r²SCAN+rVV10 predicts that amorphous silicon-carbon-nitrogen (40 at.% Si, 35 at.% C and 25 at.% N, 2.489 g/cm3) (remark: a learned potential made the glass) has an elastic modulus (E) of 203.581 GPa, a mean coordination number ⟨r⟩ of 3.443, a bond length (mean) of 1.803 Å, an energy of formation ΔE_f of -0.133 eV per atom and a pressure (p) of -7.012 GPa.
r²SCAN+rVV10 gives amorphous C:H (28 at.% H, 1.732 g/cm3) (remark: a learned potential made the glass) an elastic modulus (E) of 108.863 GPa, a mean coordination number ⟨r⟩ of 3.154, a bond length (mean) of 1.437 Å, an energy of formation ΔE_f of 0.278 eV per atom and a pressure (p) of 1.275 GPa.